Relaxed structures from a DFT study of Al on Os's site at the I2 stacking fault on (0001) in Os (P63/mmc)

They can include metastable forms and reference structures, such as a clean host or a free molecule. Learned potentials proposed many of the starting structures, and made any amorphous part.

A guest at one site (AlOs143), relaxed in r2SCAN:
144
Lattice="8.2144 -4.7426 0 0 9.4852 0 -1.3691 -0.7904 25.9871" pbc="T T T"
Os 6.845 -3.952 2.113
Os 2.737 -1.581 2.11
Os 5.476 -1.582 2.117
Os 1.368 0.79 2.127
Os 4.106 0.791 2.112
Os 6.844 0.79 2.116
Os -0.001 3.161 2.11
Os 2.738 3.16 2.112
Os 5.475 3.161 2.115
Os 1.368 5.533 2.117
Os 4.106 5.532 2.116
Os 0 7.905 2.113
Os 4.107 -2.372 4.275
Os 6.844 -2.371 4.285
Os -0.001 0 4.272
Os 2.738 0 4.273
Os 5.476 0 4.274
Os 1.369 2.372 4.273
Os 4.106 2.371 4.285
Os 6.844 2.37 4.274
Os -0.001 4.743 4.275
Os 2.738 4.743 4.274
Os 5.475 4.742 4.274
Os 1.369 7.113 4.285
Os 6.847 -3.953 6.437
Os 2.739 -1.579 6.436
Os 1.369 0.791 6.447
Os 4.107 0.789 6.437
Os 6.846 0.791 6.44
Os 0.002 3.161 6.436
Os 2.737 3.162 6.437
Os 5.474 3.16 6.45
Os 4.108 5.534 6.44
Os 0 7.906 6.437
Os 5.481 -1.583 6.452
Os 1.369 5.538 6.452
Os 4.109 -2.37 8.577
Os 6.86 -2.379 8.595
Os 0.006 0.003 8.572
Os 2.735 0.003 8.574
Os 5.479 0.001 8.576
Os 1.37 2.367 8.574
Os 4.095 2.364 8.594
Os 6.846 2.372 8.576
Os 0.002 4.744 8.577
Os 2.74 4.744 8.576
Os 5.478 4.743 8.576
Os 1.37 7.131 8.595
Os 5.469 -1.581 10.742
Os 6.841 0.788 10.735
Os 5.477 3.162 10.742
Os 1.365 5.527 10.742
Os 4.103 5.531 10.735
Os 6.783 -3.971 10.754
Os 2.781 -1.624 10.754
Al 1.368 0.79 10.811
Os 4.162 0.771 10.755
Os -0.016 3.22 10.754
Os 2.749 3.219 10.755
Os -0.047 7.86 10.754
Os 5.509 -3.145 13.003
Os 1.371 -0.834 13.024
Os 4.093 -0.781 12.985
Os 6.85 -0.818 13.001
Os -0.037 1.605 13.024
Os 2.78 1.605 13.022
Os 5.451 1.594 13.002
Os 1.37 3.935 12.985
Os 4.106 3.923 13.002
Os 6.865 3.964 12.987
Os 0.031 6.344 13.003
Os 2.716 6.341 13.001
Os 4.107 -2.373 15.163
Os 6.845 -2.371 15.158
Os 0.001 0.001 15.161
Os 2.735 0.001 15.16
Os 5.476 -0.001 15.165
Os 1.368 2.368 15.16
Os 4.106 2.371 15.159
Os 6.843 2.369 15.164
Os -0.002 4.743 15.163
Os 2.737 4.743 15.165
Os 5.474 4.742 15.164
Os 1.369 7.113 15.158
Os 5.475 -3.162 17.303
Os 1.368 -0.789 17.307
Os 4.106 -0.79 17.296
Os 6.844 -0.79 17.302
Os 0.001 1.58 17.307
Os 2.736 1.58 17.308
Os 5.476 1.58 17.302
Os 1.369 3.951 17.296
Os 4.107 3.953 17.302
Os 6.847 3.953 17.296
Os -0.001 6.323 17.303
Os 2.738 6.322 17.302
Os 4.109 -2.371 19.473
Os 6.846 -2.371 19.467
Os -0.001 0 19.474
Os 2.74 0 19.471
Os 5.476 0 19.474
Os 1.37 2.373 19.471
Os 4.108 2.372 19.467
Os 6.846 2.372 19.471
Os 0.001 4.744 19.473
Os 2.738 4.743 19.474
Os 5.477 4.743 19.471
Os 1.369 7.114 19.467
Os 5.477 -3.162 21.632
Os 1.37 -0.79 21.632
Os 4.108 -0.79 21.628
Os 6.846 -0.79 21.63
Os 0.001 1.581 21.632
Os 2.738 1.581 21.634
Os 5.477 1.581 21.63
Os 1.37 3.953 21.628
Os 4.107 3.953 21.63
Os 6.846 3.953 21.629
Os 0 6.324 21.632
Os 2.739 6.324 21.63
Os 4.107 -2.371 23.787
Os 6.845 -2.371 23.783
Os 0 0 23.792
Os 2.739 0 23.785
Os 5.476 0 23.788
Os 1.369 2.372 23.785
Os 4.107 2.371 23.784
Os 6.845 2.371 23.786
Os 0 4.743 23.787
Os 2.738 4.742 23.788
Os 5.476 4.743 23.786
Os 1.369 7.113 23.783
Os 5.476 -3.163 25.948
Os 1.369 -0.791 25.943
Os 4.107 -0.79 25.946
Os 6.845 -0.791 25.948
Os 0 1.581 25.943
Os 2.737 1.58 25.949
Os 5.476 1.581 25.947
Os 1.369 3.952 25.946
Os 4.107 3.952 25.947
Os 6.846 3.952 25.941
Os -0.001 6.324 25.948
Os 2.738 6.323 25.948

A guest at one site (AlOs143), relaxed in r2SCAN:
144
Lattice="8.2144 -4.7426 0 0 9.4852 0 -1.3691 -0.7904 25.9871" pbc="T T T"
Os 6.844 -3.952 2.114
Os 2.736 -1.58 2.124
Os 5.475 -1.581 2.113
Os 1.37 0.791 2.113
Os 4.107 0.791 2.112
Os 6.845 0.79 2.11
Os -0.001 3.159 2.124
Os 2.738 3.161 2.112
Os 5.478 3.163 2.125
Os 1.368 5.532 2.113
Os 4.107 5.533 2.11
Os 0 7.903 2.114
Os 4.105 -2.371 4.28
Os 6.845 -2.367 4.266
Os -0.001 0 4.291
Os 2.742 -0.001 4.267
Os 5.476 0 4.273
Os 1.37 2.375 4.267
Os 4.108 2.372 4.279
Os 6.842 2.367 4.268
Os -0.001 4.74 4.28
Os 2.738 4.742 4.273
Os 5.471 4.742 4.268
Os 1.372 7.111 4.266
Os 6.848 -3.955 6.41
Os 2.73 -1.576 6.444
Os 5.476 -1.58 6.441
Os 1.367 0.789 6.411
Os 4.108 0.79 6.441
Os 6.844 0.79 6.441
Os 0 3.153 6.444
Os 2.739 3.162 6.441
Os 5.486 3.167 6.445
Os 1.37 5.532 6.441
Os 4.106 5.533 6.441
Os -0.001 7.908 6.41
Os 4.107 -2.369 8.581
Os 6.854 -2.359 8.584
Al 0 0 8.634
Os 2.745 -0.013 8.585
Os 5.477 0.001 8.584
Os 1.361 2.383 8.585
Os 4.11 2.373 8.579
Os 6.833 2.374 8.586
Os 0.001 4.741 8.581
Os 2.739 4.743 8.584
Os 5.472 4.731 8.586
Os 1.384 7.115 8.584
Os 2.721 -1.579 10.737
Os 5.472 -1.602 10.743
Os 4.09 0.804 10.744
Os 6.861 0.794 10.745
Os -0.007 3.146 10.737
Os 2.741 3.14 10.744
Os 5.48 3.164 10.737
Os 1.349 5.539 10.743
Os 4.119 5.545 10.745
Os 6.795 -3.925 10.802
Os 1.416 0.818 10.803
Os -0.002 7.848 10.802
Os 5.481 -3.166 12.978
Os 1.355 -0.777 12.994
Os 4.128 -0.784 13.01
Os 6.838 -0.773 13.009
Os 0.005 1.562 12.994
Os 2.728 1.575 12.977
Os 5.478 1.566 13.008
Os 1.385 3.967 13.01
Os 4.095 3.961 13.008
Os 6.865 3.963 13
Os -0.001 6.33 12.978
Os 2.749 6.309 13.009
Os 4.102 -2.369 15.166
Os 6.841 -2.372 15.166
Os -0.001 0 15.167
Os 2.738 0 15.165
Os 5.475 -0.001 15.158
Os 1.369 2.371 15.165
Os 4.11 2.373 15.168
Os 6.846 2.37 15.165
Os -0.001 4.737 15.166
Os 2.737 4.742 15.158
Os 5.475 4.744 15.165
Os 1.366 7.111 15.166
Os 5.476 -3.161 17.3
Os 1.37 -0.793 17.302
Os 4.106 -0.79 17.31
Os 6.845 -0.792 17.307
Os -0.001 1.583 17.302
Os 2.738 1.581 17.298
Os 5.476 1.581 17.305
Os 1.369 3.951 17.31
Os 4.107 3.952 17.305
Os 6.843 3.951 17.306
Os 0.001 6.322 17.3
Os 2.737 6.323 17.307
Os 4.108 -2.371 19.471
Os 6.846 -2.372 19.475
Os 0 0 19.468
Os 2.738 0.002 19.471
Os 5.477 0 19.463
Os 1.371 2.37 19.471
Os 4.109 2.372 19.474
Os 6.847 2.373 19.472
Os 0 4.743 19.471
Os 2.739 4.743 19.463
Os 5.478 4.743 19.472
Os 1.369 7.115 19.475
Os 5.477 -3.161 21.628
Os 1.37 -0.79 21.63
Os 4.108 -0.79 21.633
Os 6.846 -0.79 21.631
Os 0.001 1.581 21.63
Os 2.739 1.582 21.628
Os 5.477 1.581 21.63
Os 1.37 3.953 21.633
Os 4.108 3.953 21.63
Os 6.846 3.953 21.641
Os 0.001 6.323 21.628
Os 2.738 6.324 21.631
Os 4.107 -2.371 23.787
Os 6.845 -2.371 23.789
Os 0.001 0 23.781
Os 2.738 0.001 23.786
Os 5.476 0 23.783
Os 1.37 2.371 23.786
Os 4.108 2.372 23.79
Os 6.846 2.371 23.783
Os 0 4.742 23.787
Os 2.738 4.743 23.783
Os 5.476 4.743 23.783
Os 1.369 7.114 23.789
Os 5.477 -3.161 25.94
Os 1.368 -0.791 25.941
Os 4.107 -0.79 25.948
Os 6.845 -0.791 25.947
Os -0.001 1.58 25.941
Os 2.739 1.581 25.944
Os 5.476 1.582 25.941
Os 1.369 3.952 25.948
Os 4.108 3.951 25.941
Os 0.001 6.324 25.94
Os 2.737 6.324 25.947
Os 6.846 3.952 25.956

A guest at one site (AlOs143), relaxed in r2SCAN:
144
Lattice="8.2144 -4.7426 0 0 9.4852 0 -1.3691 -0.7904 25.9871" pbc="T T T"
Os 6.841 -3.951 2.109
Os 2.737 -1.586 2.108
Os 5.477 -1.582 2.117
Os 1.368 0.79 2.13
Os 4.111 0.792 2.108
Os 6.844 0.79 2.112
Os -0.005 3.163 2.108
Os 2.742 3.164 2.108
Os 5.475 3.161 2.116
Os 1.369 5.534 2.117
Os 4.107 5.532 2.112
Os -0.001 7.9 2.109
Os -0.004 -0.002 4.246
Os 2.741 -0.002 4.245
Os 1.369 2.374 4.245
Os 4.108 -2.369 4.273
Os 6.849 -2.374 4.279
Os 5.474 -0.003 4.273
Os 4.102 2.369 4.279
Os 6.843 2.374 4.273
Os 0.002 4.742 4.273
Os 2.735 4.742 4.273
Os 5.477 4.739 4.273
Os 1.369 7.119 4.279
Os 6.835 -3.941 6.444
Os 2.737 -1.597 6.445
Os 5.475 -1.58 6.445
Al 1.37 0.791 6.425
Os 4.119 0.801 6.444
Os 6.846 0.791 6.444
Os -0.015 3.169 6.445
Os 2.753 3.166 6.444
Os 5.478 3.163 6.446
Os 1.369 5.532 6.445
Os 4.108 5.533 6.444
Os 0.004 7.89 6.444
Os 4.111 -2.371 8.587
Os 6.852 -2.373 8.582
Os 0.005 0.003 8.611
Os 2.734 0.004 8.612
Os 5.479 -0.001 8.588
Os 1.371 2.366 8.612
Os 4.104 2.369 8.582
Os 6.844 2.372 8.588
Os 0.002 4.746 8.587
Os 2.738 4.745 8.588
Os 5.476 4.741 8.588
Os 1.371 7.121 8.582
Os 5.464 -1.577 10.741
Os 1.363 0.787 10.721
Os 5.483 3.166 10.745
Os 1.367 5.52 10.741
Os 6.837 -3.972 10.758
Os 2.754 -1.577 10.759
Os 4.112 0.768 10.757
Os 6.839 0.787 10.75
Os 0.011 3.173 10.759
Os 2.722 3.177 10.757
Os 4.101 5.529 10.75
Os -0.022 7.907 10.758
Os 5.49 -3.158 13.001
Os 1.373 -0.807 13.009
Os 4.105 -0.787 12.998
Os 6.853 -0.797 13
Os -0.012 1.592 13.009
Os 2.758 1.592 13.011
Os 5.469 1.585 12.998
Os 1.371 3.948 12.998
Os 4.107 3.944 12.998
Os 6.852 3.956 12.999
Os 0.011 6.334 13.001
Os 2.736 6.334 13
Os 4.106 -2.373 15.165
Os 6.844 -2.372 15.164
Os 0.001 0 15.164
Os 2.736 0 15.161
Os 5.477 -0.001 15.166
Os 1.368 2.369 15.161
Os 4.107 2.371 15.164
Os 6.844 2.369 15.164
Os -0.002 4.743 15.165
Os 2.738 4.743 15.166
Os 5.473 4.742 15.164
Os 1.368 7.113 15.164
Os 5.476 -3.163 17.304
Os 1.368 -0.79 17.304
Os 4.106 -0.791 17.301
Os 6.844 -0.79 17.304
Os 0 1.58 17.304
Os 2.736 1.58 17.304
Os 5.476 1.58 17.302
Os 1.369 3.952 17.301
Os 4.106 3.953 17.302
Os 6.846 3.952 17.301
Os -0.001 6.324 17.304
Os 2.738 6.322 17.304
Os 4.108 -2.37 19.472
Os 6.846 -2.371 19.47
Os 0 0 19.479
Os 2.739 0 19.47
Os 5.476 0 19.472
Os 1.37 2.372 19.47
Os 4.108 2.372 19.469
Os 6.846 2.372 19.471
Os 0.002 4.743 19.472
Os 2.738 4.743 19.472
Os 5.477 4.742 19.471
Os 1.37 7.114 19.47
Os 5.476 -3.161 21.632
Os 1.37 -0.79 21.629
Os 4.108 -0.791 21.63
Os 6.846 -0.789 21.63
Os 0.001 1.581 21.629
Os 2.739 1.581 21.632
Os 5.477 1.582 21.63
Os 1.369 3.953 21.63
Os 4.108 3.952 21.63
Os 6.846 3.953 21.628
Os 0 6.323 21.632
Os 2.739 6.324 21.63
Os 4.108 -2.372 23.785
Os 6.845 -2.372 23.781
Os 0 0 23.795
Os 2.737 0.001 23.781
Os 5.476 0 23.787
Os 1.37 2.37 23.781
Os 4.107 2.371 23.784
Os 6.846 2.372 23.782
Os 0 4.743 23.785
Os 2.738 4.743 23.787
Os 5.477 4.743 23.782
Os 1.368 7.114 23.781
Os 1.37 -0.791 25.945
Os 4.107 -0.791 25.945
Os 6.845 -0.79 25.945
Os 0 1.582 25.945
Os 5.476 1.581 25.944
Os 1.369 3.952 25.945
Os 4.107 3.952 25.944
Os 6.844 3.952 25.944
Os 2.739 6.323 25.945
Os 5.477 -3.162 25.952
Os 2.737 1.58 25.952
Os 0 6.324 25.952

A guest at one site (AlOs143), relaxed in r2SCAN:
144
Lattice="8.2144 -4.7426 0 0 9.4852 0 -1.3691 -0.7904 25.9871" pbc="T T T"
Os 6.833 -3.942 2.116
Os 2.735 -1.598 2.116
Os 5.473 -1.58 2.115
Al 1.369 0.79 2.121
Os 4.119 0.801 2.116
Os 6.845 0.79 2.116
Os -0.016 3.167 2.116
Os 2.753 3.166 2.116
Os 5.478 3.163 2.115
Os 1.369 5.53 2.115
Os 4.107 5.533 2.116
Os 0.003 7.888 2.116
Os 4.107 -2.37 4.279
Os 6.851 -2.375 4.271
Os -0.004 -0.002 4.309
Os 2.74 -0.002 4.309
Os 5.475 -0.002 4.279
Os 1.369 2.374 4.309
Os 4.101 2.368 4.27
Os 6.844 2.373 4.279
Os 0.001 4.742 4.279
Os 2.736 4.742 4.279
Os 5.477 4.74 4.279
Os 1.369 7.12 4.271
Os 5.479 -1.582 6.441
Os 1.369 0.791 6.429
Os 6.846 0.791 6.448
Os 5.474 3.161 6.443
Os 1.369 5.537 6.441
Os 4.108 5.534 6.448
Os 6.842 -3.949 6.453
Os 2.738 -1.585 6.454
Os 4.111 0.794 6.453
Os -0.004 3.164 6.454
Os 2.743 3.163 6.453
Os 0.001 7.9 6.453
Os 4.109 -2.371 8.587
Os 6.846 -2.371 8.581
Os 0 0 8.587
Os 2.739 0 8.588
Os 5.477 0.001 8.587
Os 1.37 2.372 8.588
Os 4.108 2.372 8.58
Os 6.847 2.372 8.587
Os 0.001 4.744 8.587
Os 2.739 4.743 8.587
Os 5.477 4.743 8.587
Os 1.37 7.114 8.581
Os 5.469 -1.578 10.746
Os 1.363 0.787 10.732
Os 6.839 0.787 10.744
Os 5.477 3.162 10.75
Os 1.368 5.525 10.746
Os 4.101 5.53 10.744
Os 6.844 -3.962 10.753
Os 2.74 -1.58 10.755
Os 4.106 0.782 10.753
Os 0.002 3.163 10.755
Os 2.73 3.165 10.753
Os -0.009 7.908 10.753
Os 5.486 -3.159 13.004
Os 1.378 -0.798 13.002
Os 4.108 -0.79 12.996
Os 6.852 -0.796 13
Os -0.002 1.592 13.002
Os 2.746 1.585 13.005
Os 5.474 1.588 12.999
Os 4.112 3.947 12.999
Os 1.37 3.952 12.996
Os 6.845 3.952 12.996
Os 0.007 6.331 13.004
Os 2.737 6.332 13
Os 4.107 -2.373 15.161
Os 6.845 -2.372 15.161
Os -0.001 -0.001 15.167
Os 2.737 0 15.161
Os 5.475 -0.001 15.162
Os 1.369 2.37 15.161
Os 4.106 2.37 15.162
Os 6.845 2.37 15.161
Os -0.001 4.743 15.161
Os 2.737 4.742 15.162
Os 5.475 4.743 15.161
Os 1.368 7.114 15.161
Os 5.475 -3.163 17.304
Os 1.368 -0.79 17.299
Os 4.107 -0.791 17.3
Os 6.844 -0.79 17.302
Os 0 1.58 17.299
Os 2.737 1.58 17.304
Os 5.477 1.58 17.301
Os 1.368 3.952 17.3
Os 4.106 3.953 17.301
Os 6.845 3.952 17.298
Os -0.001 6.323 17.304
Os 2.738 6.322 17.302
Os 4.108 -2.371 19.469
Os 6.845 -2.372 19.464
Os 0 0 19.483
Os 2.738 0.001 19.465
Os 5.477 0.001 19.472
Os 1.37 2.37 19.465
Os 4.107 2.371 19.468
Os 6.847 2.373 19.465
Os 0.001 4.744 19.469
Os 2.739 4.743 19.472
Os 5.478 4.743 19.465
Os 1.369 7.114 19.464
Os 5.477 -3.161 21.638
Os 1.371 -0.791 21.628
Os 4.108 -0.79 21.627
Os 6.845 -0.79 21.628
Os 0.001 1.582 21.628
Os 2.738 1.581 21.638
Os 5.477 1.581 21.628
Os 1.37 3.953 21.627
Os 4.107 3.953 21.628
Os 6.845 3.952 21.629
Os 0.001 6.324 21.638
Os 2.739 6.323 21.628
Os 4.109 -2.372 23.789
Os 6.842 -2.369 23.777
Os 0 0 23.8
Os 2.742 0.002 23.778
Os 5.476 0 23.785
Os 1.373 2.374 23.778
Os 4.106 2.371 23.788
Os 6.845 2.367 23.778
Os 0 4.745 23.789
Os 2.738 4.743 23.785
Os 5.473 4.745 23.778
Os 1.369 7.11 23.777
Os 2.739 -3.16 25.944
Os 1.371 -0.791 25.916
Os 4.106 -0.792 25.944
Os 0.001 1.582 25.916
Os 5.475 1.583 25.944
Os -1.367 3.952 25.944
Os 1.367 3.952 25.944
Os 4.108 3.95 25.944
Os 6.844 3.951 25.916
Os 5.482 -3.165 25.951
Os 2.732 1.577 25.951
Os 0 6.33 25.951

A guest at one site (AlOs143), relaxed in r2SCAN:
144
Lattice="8.2144 -4.7426 0 0 9.4852 0 -1.3691 -0.7904 25.9871" pbc="T T T"
Os 6.842 -3.952 2.147
Os 2.732 -1.578 2.111
Os 5.474 -1.584 2.119
Os 1.37 0.791 2.146
Os 4.105 0.793 2.119
Os 6.847 0.79 2.12
Os -0.001 3.155 2.111
Os 2.739 3.158 2.119
Os 5.481 3.164 2.11
Os 1.365 5.533 2.119
Os 4.107 5.535 2.12
Os -0.001 7.901 2.147
Os 4.104 -2.371 4.273
Os 6.845 -2.367 4.286
Os -0.001 0 4.259
Os 2.741 -0.002 4.284
Os 5.475 0 4.278
Os 1.369 2.375 4.284
Os 4.108 2.372 4.275
Os 6.841 2.368 4.285
Os -0.001 4.74 4.273
Os 2.737 4.742 4.278
Os 5.471 4.74 4.285
Os 1.372 7.111 4.286
Os 6.845 -3.952 6.447
Os 2.738 -1.58 6.438
Os 5.476 -1.579 6.446
Os 1.37 0.791 6.447
Os 4.109 0.79 6.447
Os 6.845 0.791 6.448
Os 0 3.162 6.438
Os 2.738 3.163 6.447
Os 5.477 3.162 6.438
Os 1.371 5.532 6.446
Os 4.107 5.533 6.448
Os 0 7.904 6.447
Os 4.107 -2.37 8.586
Os 6.846 -2.371 8.59
Os 0.001 0 8.576
Os 2.739 0 8.589
Os 5.477 0 8.585
Os 1.369 2.372 8.589
Os 4.109 2.372 8.587
Os 6.846 2.373 8.589
Os 0.001 4.742 8.586
Os 2.739 4.743 8.585
Os 5.478 4.742 8.589
Os 1.37 7.115 8.59
Os 6.838 -3.949 10.749
Os 2.731 -1.584 10.743
Os 5.474 -1.584 10.745
Os 4.103 0.791 10.746
Os 6.844 0.79 10.748
Os -0.006 3.157 10.743
Os 2.736 3.158 10.746
Os 5.469 3.158 10.743
Os 1.365 5.533 10.745
Os 4.106 5.532 10.748
Os -0.001 7.896 10.749
Os 1.368 0.79 10.753
Os 5.478 -3.161 12.998
Os 1.371 -0.785 12.999
Os 4.113 -0.786 13.003
Os 6.847 -0.784 13.002
Os 0.006 1.58 12.999
Os 2.738 1.581 12.997
Os 5.482 1.58 13
Os 1.375 3.955 13.003
Os 4.109 3.957 13
Os 6.852 3.956 13.013
Os 0.002 6.324 12.998
Os 2.745 6.322 13.002
Os 4.105 -2.371 15.162
Os 6.844 -2.371 15.163
Os -0.001 -0.001 15.159
Os 2.737 0 15.161
Os 5.475 -0.001 15.161
Os 1.368 2.371 15.161
Os 4.107 2.371 15.163
Os 6.845 2.371 15.158
Os -0.001 4.741 15.162
Os 2.737 4.742 15.161
Os 5.476 4.742 15.158
Os 1.368 7.113 15.163
Os 5.477 -3.161 17.297
Os 1.368 -0.791 17.297
Os 4.107 -0.791 17.302
Os 6.845 -0.792 17.301
Os -0.001 1.58 17.297
Os 2.739 1.581 17.3
Os 5.476 1.582 17.297
Os 1.369 3.952 17.302
Os 4.107 3.951 17.297
Os 6.845 3.952 17.312
Os 0 6.324 17.297
Os 2.737 6.324 17.301
Os 4.108 -2.371 19.469
Os 6.846 -2.373 19.478
Os 0.003 0.001 19.468
Os 2.739 0.001 19.468
Os 5.477 0.001 19.468
Os 1.371 2.372 19.468
Os 4.11 2.373 19.478
Os 6.846 2.37 19.468
Os 0.001 4.743 19.469
Os 2.739 4.743 19.468
Os 5.475 4.744 19.468
Os 1.368 7.115 19.478
Os 5.477 -3.157 21.623
Os 1.374 -0.792 21.623
Os 4.108 -0.79 21.627
Os 6.846 -0.792 21.634
Os 0.001 1.586 21.623
Os 2.74 1.582 21.634
Os 5.474 1.579 21.623
Os 1.37 3.953 21.627
Os 4.104 3.951 21.623
Os 6.847 3.953 21.644
Os 0.005 6.322 21.623
Os 2.737 6.325 21.634
Os 4.106 -2.372 23.783
Os 6.845 -2.378 23.791
Os 0.001 0.001 23.757
Os 2.738 0.002 23.782
Os 5.477 -0.001 23.782
Os 1.371 2.371 23.782
Os 4.113 2.375 23.791
Os 6.845 2.372 23.757
Os -0.001 4.742 23.783
Os 2.738 4.744 23.782
Os 5.476 4.742 23.757
Os 1.363 7.117 23.791
Os 5.478 -3.144 25.947
Os 1.382 -0.801 25.946
Os 4.107 -0.79 25.948
Os 6.845 -0.788 25.947
Os -0.003 1.597 25.946
Os 2.736 1.58 25.947
Os 5.461 1.575 25.947
Os 4.094 3.942 25.947
Os 1.369 3.952 25.948
Os 0.016 6.316 25.947
Os 2.74 6.322 25.947
Al 6.845 3.952 25.951
